DFT results

Formula & Case & Theory & Remark & min E$_{seg}$ vs. interstitial solute in bulk Si (E$_{seg}$ < 0: segregation favored) [eV] \\
\hline
interstitial Cu at the Σ13 (510)[001] symmetric tilt grain boundary in diamond-cubic Si & charge +1, GB area of 1.51 nm² per solute atom & DD-PBE0 & not checked against measurements; no finite-size charge correction & -0.43 \\